Computed values

compound & symmetry & system & functional & remark & substitution energy [eV] \\
\hline
Ag2Zn3Al2 & C2/m & Ga substituting for Al, 1 in 8 & DFT-r2SCAN & - & 0.08 \\
KReO4 & C2/c & Cs substituting for K, 1 in 4 & PET-OMat-S (machine-learned potential) & - & 0.08 \\
In$_4$Se$_3$S & - & Cl-for-Se substitution (site 3 of 3) in a sheet, 1 in 12 & vdW-DF3-opt2 & doubtful: it includes the strain energy of another functional's geometry & 0.15 \\
Ba2YTaO6 & I4/m & Ca substituting for Y, 1 in 4 & DFT-r2SCAN & - & 4.19 \\